When P21/c ZrO<sub>2</sub> with 6.25% of the cations replaced by Zn and 6.25% by W (zero stress, one Zr<sub>28</sub>Zn<sub>2</sub>W<sub>2</sub>O<sub>64</sub> special quasirandom structure (SQS)) is calculated with DFT (LDA), the direction-averaged clamped-strain static permittivity is 20.9, the lowest principal static dielectric constant at constant strain is 17.2, the median principal value of the static relative permittivity tensor, constant strain is 21.9 and the largest principal static dielectric constant at fixed strain is 23.5.
We ran DFT-HSE06 on monoclinic (P21/c) Hf0.5Zr0.5O2 with Al on 3.12% of the cation sites and P on 3.12% of the cation sites (stress-free, one quasi-random Hf15Zr15AlPO64 cell) and found that its direction-averaged clamped-strain static permittivity is 18.4, its lowest principal static dielectric constant at constant strain is 15.5, its median principal value of the static relative permittivity tensor, constant strain is 19.1 and its largest principal static dielectric constant at fixed strain is 20.7.